DD-r2SCANH run on monoclinic ScOF (P21/c) finished: calculated band gap Eg = 7.93 eV